First-principles data

the aqueous [GeF(OH)(H$_2$O)] complex (singlet, trigonal-pyramidal structure) was studied in B3LYP-D4/C-PCM with 12 explicit outer waters, where its average Ge–F bond length equals 1.917 Å, its mean germanium–oxygen distance for coordinated OH⁻ equals 1.875 Å, its mean Ge–O(water) bond distance equals 2.005 Å, its hydrogen-bond number N$_{HB}$ (donor: solute, acceptor: outer waters) equals 3 and its count of accepted hydrogen bonds from outer-sphere water equals 4.